Q: What does r2SCAN + SOC give for As2SeS2 (P21/c) (remark: The undoped crystal's own electrons and holes change the coefficient by 10 μV/K or more up to 10¹⁸ per cm³ at 900 K, and the second set's often at heavier doping and lower temperature too. Those values hang on the gap, and on giving electrons and holes the same relaxation time. r2SCAN usually makes a gap too narrow. HSE06 gives these bands a gap of 1.80 eV)?
A: The ratio of electrical conductivity to relaxation time along the highest-conductivity axis at 600 K without doping is 4.4e-05 ×10¹⁸ per Ω m s, the ratio of electrical conductivity to relaxation time along the highest-conductivity axis at 900 K without doping is 0.0050 ×10¹⁸ per Ω m s and the σ/τ (no doping, third principal direction, T = 600 K) is 1.7e-05 ×10¹⁸ per Ω m s.

Q: What does r2SCAN+rVV10 give for triclinic C22H18Cr2HgO10 (P-1)?
A: The magnitude of C_Q(Hg) is 559 MHz and the highest pure quadrupole resonance frequency of mercury is 280 MHz.

Q: What does r2SCAN+rVV10 with HSE06 band edges give for the point defect Mo_V in orthorhombic V2O5 (Pmmn) (Δμ at the growth limit of lowest defect ΔH_f) (remark: further charges may be stable)?
A: The defect formation energy with E_F halfway between the VBM and CBM is -0.62 eV.

Task: estimate the r²SCAN result for hexagonal NiAuS2 (P63/mmc).
Answer: magnitude of C_Q(Au) 596 MHz and highest pure quadrupole resonance frequency of gold 298 MHz

Task: estimate the r2SCAN + SOC result for electrons in Ba3(BO3)As (P63/mmc).
Answer: maximum PF/τ at 900 K 43 ×10¹⁰ W/(m K² s)

Task: estimate the r2SCAN with HSE06 band edges result for the point defect Sn_Bi in monoclinic Rb2Bi2(SeO3)3F2 (Cm) (Wyckoff position 2a at (0.71, 0, 0.18), chemical potentials most favourable to the defect).
Answer: defect formation energy with E_F halfway between the VBM and CBM 0.77 eV

Task: estimate the r²SCAN result for Au-197 Mossbauer data on tetragonal Ra2AuInO4 (P4/mmm).
Answer: quadrupole splitting (QS) at the Au site -5.41 mm/s, principal EFG component V_zz at the Au site -51.0 ×10²¹ V/m² and EFG asymmetry parameter η at the Au site 0.00

Q: What does r²SCAN give for BaRuO4F (P-1)?
A: The maximum integrated spin magnetization within an atomic sphere is 0.36 μB.

Task: estimate the r²SCAN result for the neutral point defect V_Si in orthorhombic SrTiSi2O7 (Cmcm) (under silicon-rich conditions).
Answer: E_f (unrelaxed) 16.06 eV and total magnetic moment change ΔM 2 μB

Task: estimate the r2SCAN with HSE06 band edges result for the point defect N_O in A-type Y2O3 (P-3m1) (Wyckoff position 1a at (0, 0, 0), chemical potentials most favourable to the defect).
Answer: defect formation energy with E_F halfway between the VBM and CBM 1.05 eV

Task: estimate the r²SCAN result for orthorhombic ScHfAl2 (Cmmm).
Answer: maximum magnon velocity v_max 36 km s⁻¹

Q: What does G0W0 from r2SCAN give for chalcopyrite AgGaSe2 (based on the r2SCAN crystal structure)?
A: The calculated direct gap E_g^dir is 1.66 eV.
Experimentally, it has a band gap of 1.8 eV (chalcopyrite, 298 K, direct).

Q: What does r²SCAN give for LaNi4Cu (Cmmm)?
A: The T_MF is 60 K and the Weiss temperature θ_W is 60 K.

Task: estimate the r2SCAN with HSE06 band edges result for the point defect Ba_In in c-In2O3 (site at 0 0 0, multiplicity 8, Wyckoff letter a).
Answer: transition level ε(−/0) measured from the VBM 1.02 eV and transition level ε(−/0) measured down from the CBM 1.58 eV

Task: estimate the r2SCAN with HSE06 band edges result for the point defect Cl_O in orthorhombic Ga4SnO7 (Pmn21) (Wyckoff site 4b, x = 0.14, y = 0.18, z = 0.65, growth conditions minimizing the defect formation energy).
Answer: defect formation energy with E_F halfway between the VBM and CBM 0.09 eV

Task: estimate the r²SCAN result for Au-197 Mossbauer data on hexagonal AuInO2 (P63/mmc).
Answer: quadrupole splitting (QS) at the Au site -3.01 mm/s, principal EFG component V_zz at the Au site -28.4 ×10²¹ V/m² and EFG asymmetry parameter η at the Au site 0.00